DFT results

According to DFT (r2SCAN), hexagonal Ga₂MoAs₄ [P6̄m2] has a shear modulus of 44 GPa and a Young's modulus of 110 GPa. At the DFT (r2SCAN) level, tetragonal Al₈Pd₄Fe₃ [I4/mmm] shows a largest atomic moment of 2.06 μB, a magnetisation of 0.08 T, a size of the spin polarisation at Fermi level of 11 % and a lead of parallel spins over the best other order of -101.4 meV per magnetic atom. At the DFT (r2SCAN) level, monoclinic OsInO₄ [P2₁/c] shows a largest atomic moment of 1.20 μB, a magnetisation of 0.00 T and a lead of parallel spins over the best other order of -182 meV per magnetic atom. At the r2SCAN+rVV10 level, orthorhombic BiMg₂LiTe [I2₁2₁2₁] shows a density of 4.48 g/cm³, an energy above competing phases of 56 meV/atom and a cohesive energy of 2.73 eV/atom. According to DFT (r2SCAN), Fe4Pt3Ga [I4/mmm] has a volume of 13.7 Å³ per atom. At the DFT (r2SCAN) level, monoclinic Hf₃O₄H₄ [P2/c] shows a shear modulus of 103 GPa and a Young's modulus of 265 GPa. At the DFT (r2SCAN) level, the (112̄0) facet of rhombohedral AlGaCo₃FeTiSc [R3m] shows a surface energy of 2.04 J/m². At the r2SCAN+rVV10 level, the (100) facet of triclinic TlCd₃O₅H₄F₃ [P1] (remark: may be polar) shows a surface energy of 0.86 J/m². At the DFT (r2SCAN) level, tetragonal CrSrN₂ [I4̄2d] shows a bulk modulus of 115 GPa. According to r2SCANh, tetragonal Zn₄SbSe₂Br [I4̄2m] has a volume of 25.4 Å³ per atom. According to DFT (r2SCAN), Hf6Zr2C [R-3m] has a magnetic moment of 0.00 μB per atom. According to DFT (r2SCAN), hexagonal Ni₅Sc [P6₃mc] has a magnetic moment of 0.35 μB per atom.